When Cr2AgS4(0 0 1) [C2/m, #12] (10.5 Å film) is calculated with DFT (PBEsol), the DOS within ~0.2 eV of E_F is 0.380 states/eV per atom, the spin polarization around the Fermi energy is -77.85 % and the largest local spin magnetic moment μ_spin is 2.083 Bohr magnetons. When LaYIrGa [Amm2, #38] is calculated with r²SCAN+SOC, the DOS within ~0.2 eV of E_F is 0.762 states/eV per atom and the mean Fermi velocity ⟨v_F⟩ is 3.215 10⁵ m/s. We ran HSE12s on Hf3Co2Au3(10-10) [P-62m, #189] (18.0 Å film) and found that its DOS within ~0.2 eV of E_F is 0.392 states/eV per atom. We ran DFT-LDA on the (101) surface of Cu2PSe4 [I-42m] (14.5 Å film) and found that its DOS within ~0.2 eV of E_F is 0.836 states/eV per atom. We ran DFT (PBEsol) on a (101)-oriented slab of ZrRh5Al4 (about 9 Å thick (on the ordered crystal's own axes), with Ga for the outermost Al) and found that its DOS within ~0.2 eV of E_F is 0.441 states/eV per atom. We ran HSE06 hybrid DFT on La2AuCu(1 1 0) [Pmn21, #31] (7.9 Å film) and found that its DOS within ~0.2 eV of E_F is 0.762 states/eV per atom. When HfZr2TiN4 [C2/m, #12] is calculated with r²SCAN+D3(BJ), the DOS within ~0.2 eV of E_F is 0.361 states/eV per atom. We ran HISS on a (001)-oriented slab of FeRh2Al8 (about 11 Å thick (on the ordered crystal's own axes)) (remark: not the ground state) and found that its DOS within ~0.2 eV of E_F is 0.206 states/eV per atom and its largest local spin magnetic moment μ_spin is 2.385 Bohr magnetons. We ran r2SCAN meta-GGA on Pt2GeBi(0 1 0) [Pbcm, #57] (10.9 Å film) and found that its DOS within ~0.2 eV of E_F is 0.476 states/eV per atom. We ran v2-sregTM on a (110)-oriented slab of RuPtP (about 8 Å thick) and found that its DOS within ~0.2 eV of E_F is 0.510 states/eV per atom. We ran DFT (PBEsol) on LaRhCuZn(11-20) [R3m, #160] (8.5 Å film) and found that its DOS within ~0.2 eV of E_F is 0.587 states/eV per atom. When Nb2W5(0001) [R-3m, #166] (12.9 Å film) is calculated with DFT (PBEsol), the DOS within ~0.2 eV of E_F is 0.689 states/eV per atom. When a (101)-oriented slab of Zr4GaSi (about 8 Å thick (on the ordered crystal's own axes), with Al for the outermost Ga) is calculated with r2SCAN meta-GGA, the DOS within ~0.2 eV of E_F is 0.856 states/eV per atom. We ran DFT (PBEsol) on Sn4SbAs2(1 0 1) [I-42m, #121] (5.2 Å film) and found that its DOS within ~0.2 eV of E_F is 0.601 states/eV per atom. We ran HISS on UGeTe [I4/mmm] and found that its DOS within ~0.2 eV of E_F is 0.190 states/eV per atom, its spin polarization around the Fermi energy is 17.71 % and its largest local spin magnetic moment μ_spin is 1.931 Bohr magnetons. When it is measured, the ordered moment is 1.5 μB (UGeTe type, for U). When Hf2ZrIrAu2Al3 [Amm2, #38] is calculated with WC, the DOS within ~0.2 eV of E_F is 0.557 states/eV per atom.